Calculated properties

When the Sr_Hf-v_O complex in ordered Hf0.5Zr0.5O2 (Pc) (polar orthorhombic phase, Hf and Zr in alternate (001) planes, charge +1, spin 1/2, on the O site with 2 Hf and 1 Zr at a mean 2.11 Å, about C1 symmetry, nucleus: Zr with 7 O at 2.06 to 2.29 Å, 2.09 Å from the atom with the most spin) is calculated with r²SCAN on HSE06 geometries (remark: this charge is never the stable one), the CQ(⁹¹Zr) is 28.8 MHz and the Voronoi spin population of the atom is -0.013 electrons.
We ran PBEsol on HSE06 geometries on Sc_Zr in monoclinic ZrO2 (P2_1/c) (charge +1, spin 1, about C1 symmetry, nucleus: Zr with 7 O at 2.06 to 2.25 Å, 2.19 Å from the atom with the most spin) (remark: a lower, rearranged state exists) and found that its CQ(⁹¹Zr) is -21.3 MHz and its Voronoi spin population of the atom is -0.010 electrons.